Calculated properties

When a surface W atom (bonded to H and 10 W, and to C of the adsorbate; level with the adsorbate-free surface's top heavy atom; one of 2 alike) beside the adsorbed product of the step InMe3 → InMe2* + Me* on clean W(110) surface (adsorption density 0.88 nm⁻²) is calculated with PBEsol ΔSCF on r2SCAN+rVV10 geometries (remark: its lab check passed, but had no case like this; the product may have lower forms), the BE(W 4f7/2) relative to the Fermi edge with single-line experimental calibration is 31.26 eV and the tungsten 4f7/2 core-electron binding energy shift (ΔCEBE) from the same level in the substrate is -0.13 eV.